bare Ru(0001), (2,4-dimethylpentadienyl)(ethylcyclopentadienyl)ruthenium adsorbed on a full inhibitor layer of aniline (bound by aniline → C6H6N* + ½ H2; 1.9 per nm²), less one molecule per cell,, 1.57 nm² cell by r2SCAN+rVV10 → minimum interatomic distance between C of the adsorbed molecule and Ru of the substrate surface 2.35 Å, height of the precursor Ru atom above the topmost heavy atom of the undisturbed layer 2.1 Å, net QTAIM (Bader) charge of the adsorbed species -0.10 e